Calculated properties

When a nearest-neighbor V_N–H_i pair in h-boron nitride (at the measured lattice, charge 0, Cs symmetry) is calculated with DFT-HSE06, the bond length r(H–B) in the defect centre is 1.179 Å.